vdW-DF2 predicts that BuPO3H2 adsorbed on Mo(110), with half a layer of O in threefold hollows (2×1) (coverage 0.55 per nm², intact) (remark: at best metastable, as a reacted form is lower in r2SCAN+rVV10) has a length of the shortest adsorbate-to-surface O-Mo bond of 2.25 Å.
rev-vdW-DF2 predicts that Hf(OiPr)4 adsorbed on bare β-Mo2N(001) (non-dissociative adsorption, θ = 0.69 nm⁻²) (remark: the surface is metastable, as it has a lower form) has a length of the shortest adsorbate-to-surface O-Mo bond of 2.16 Å.